Computed values

Li3PS4 (I-42m), (100) surface, 8.3 Å film
functional: PW91
conduction band minimum below the vacuum level: 3.74 eV

SrCa2F6 (P-3m1), (10-10) surface, 10.2 Å film
functional: r2SCAN
conduction band minimum below the vacuum level: 0.98 eV

SrF2, (110) film, about 8 Å thick, with Pb for the outermost Sr
functional: r2SCAN+SOC
conduction band minimum below the vacuum level: 2.03 eV

HfO2 (#137), (100) surface plane, 8.9 Å film
functional: HSE06@PBE
conduction band minimum below the vacuum level: 1.36 eV
observed: HfO2 (phase not stated): electron affinity 2.5 eV

BaO3Se (#11), (010) surface plane, 8.5 Å film
functional: PBE0@PBE
conduction band minimum below the vacuum level: 1.56 eV

PbSSeSn, isolated sheet
functional: PBE
remark: doubtful
conduction band minimum below the vacuum level: 3.27 eV

GaTaC2 (R3m), (11-20) surface, 5.2 Å film
functional: PBE0@PBE
conduction band minimum below the vacuum level: 3.21 eV

zinc blende CSi, (110) surface plane, 7.7 Å film, hydrogen-capped
functional: PBEsol+D3(BJ)
conduction band minimum below the vacuum level: 3.15 eV

rhombohedral Cl3Cr, isolated sheet, 1 layer
functional: optB88-vdW
conduction band minimum below the vacuum level: 5.00 eV

GeO2 (#20), (110) surface plane, 4.4 Å film
functional: HSE06@PBE
conduction band minimum below the vacuum level: 4.31 eV

AlAs3GaIn (#156), (11-20) surface plane, 4.1 Å film
functional: LDA
conduction band minimum below the vacuum level: 3.93 eV

AgAlSSe (Cc), (010) surface, 8.2 Å film
functional: HSE06
conduction band minimum below the vacuum level: 3.59 eV